BeZnSeTe in P3m1 | DFT (PBEsol) (remark: without LO-TO splitting) | top optical phonon 510 cm-1
tetragonal CrV<sub>5</sub> in P4/mmm | hybrid DFT (HSE06) (remark: without LO-TO splitting) | top optical phonon 290 cm-1
tetragonal RhLaP in I4<sub>1</sub>md | hybrid DFT (HSE06) (remark: without LO-TO splitting) | top optical phonon 322 cm-1
rhombohedral ordered In<sub>0.75</sub>Ga<sub>0.25</sub>P<sub>0.75</sub>Sb<sub>0.25</sub> in R3m | hybrid DFT (HSE06) (remark: without LO-TO splitting) | top optical phonon 357 cm-1